Within HSE03, In₅AlP₅As (P3m1) (uniaxially strained by +0.8% along [11̄00]) is found to have a theoretical bandgap of 1.11 eV.
ferroelectric LiNbO₃ (uniaxially strained by -2% along [11̄00]) was studied in AM05, where its direction-averaged hole mass mh (harmonic mean) equals 1.922 m0.
ScAlO₃ (R3m) was studied in GGA-PBEsol, where its elastic stiffness c13 equals 148.4 GPa, its elastic stiffness c33 equals 306.4 GPa, its elastic stiffness c44 equals 124.8 GPa, its Poisson's ratio (Voigt–Reuss–Hill average) equals 0.296, its longitudinal sound velocity vl (polycrystalline) equals 9.335 km s⁻¹ and its polycrystalline transverse sound velocity equals 5.022 km s⁻¹. When ScAlO3 (perovskite, Pnma) is measured, the longitudinal speed of sound is 10.08 km/s (isotropic aggregate) and the transverse speed of sound is 5.72 km/s (isotropic aggregate value).
Se₅Te (C2) was studied in PBE+D3(BJ), where its average volume per atom equals 25.6 Å³/atom.
ZrTiNb₂N₄ (C2/m) (uniaxially strained by +2% along [100], zero transverse strain) was studied in GGA-PBEsol, where its electronic density of states near the Fermi level (within about 0.2 eV) equals 0.367 states/eV per atom.
SnMoS₄ (P6̄m2) was studied in LDA (remark: without LO-TO splitting), where its ω_max(Γ) equals 428 1/cm.
In₂GeHfO₇ (Cm) (+3% (001) biaxial strain) was studied in GGA-PBE, where its average volume per atom equals 15.2 Å³/atom.
Zr3Si2 (P4/mbm) (on the lattice of La3Si2) was studied in r²SCAN, where its electronic density of states near the Fermi level (within about 0.2 eV) equals 1.110 states/eV per atom.
Within GW (G0W0 from PBE), BaSnTi₂O₆ (Amm2) is found to have a theoretical bandgap of 2.98 eV.
Within r²SCAN, LaAu₂ (P6/mmm) is found to have a density of 12.13 g/cm³, a mean nearest-neighbor separation of 2.934 angstrom, an a-axis length of 4.749 angstrom, a cell parameter along the c axis of 3.733 angstrom and a mean distance d_avg of the 3 nearest atoms from the Au site of 2.742 angstrom.
zinc blende NiN was studied in GGA-PBEsol, where its bulk modulus B0 equals 238 GPa.
Within GGA-PBEsol, Nb₂Si₃C₅ (R3m) (under 6 GPa) is found to have an a-axis length of 3.134 angstrom, a cell parameter along the c axis of 40.27 angstrom, a density of 4.802 g/cm³, a mean nearest-neighbor separation of 1.929 angstrom, a minimum distance from Si to its nearest neighbors of 1.878 angstrom and a longest Si bond length in the first coordination shell of 1.907 angstrom.
Within PET-MAD-S 1.6 (machine-learned potential), InGa₂As₃ (Pm) (Pm ordered phase, 44% dissimilar pairs) is found to have a total energy with respect to the Pm configuration with 50% unlike-atom pairs of -1.965 meV/atom.
Within r²SCAN+rVV10, TaNb3P4 (Cmmm) is found to have an electronic density of states near the Fermi level (within about 0.2 eV) of 0.700 states/eV per atom.
Within PET-MAD-S 1.6 (machine-learned potential), Mg₁₀TlGa (C2) is found to have an average volume per atom of 22.1 Å³/atom.
HfZrGeSiO₈ (I4̄) was studied in SevenNet-0+D3(BJ) (machine-learned potential), where its heat of formation equals -2.93 eV atom⁻¹.
cubic Rb₃Bi (Fm3̄m) (uniaxially strained by +1.5% along [111]) was studied in SCAN, where its average volume per atom equals 45.6 Å³/atom.
Within HSE06@PBE, a 2D slab of Sn₂NBr (in-plane uniaxial ε = +0.8%, ⊥ shortest lattice translation) is found to have a conduction band minimum below the vacuum level of 4.59 eV.
HfCoSiGe (Pm) was studied in MACE-MPA-0 (machine-learned potential), where its average volume per atom equals 15.8 Å³/atom.
Within GGA-PBE, L11 PtCu (R-3m) is found to have an average volume per atom of 14.0 Å³/atom.
Within GGA-PBEsol, HfNb₂Mo₃N₆ (P6̄m2) (P6̄m2 ordered phase, 17% dissimilar pairs) is found to have an average volume per atom of 10.3 Å³/atom.
wurtzite AlSb (P6₃mc) (uniaxially strained by -1.5% along [0001]) was studied in RPBE+D3, where its strain energy equals 2.357 meV/atom and its tension-positive uniaxial stress equals -1.599 GPa.
A 2D slab of SnCuO₂ (uniaxial ε = +0.8% along the shortest lattice translation) was studied in GGA-PBEsol (remark: doubtful), where its work function Φ equals 5.16 eV.
Within GGA-PBE, ScIn2GaO6 (P-6m2) is found to have an average volume per atom of 12.6 Å³/atom.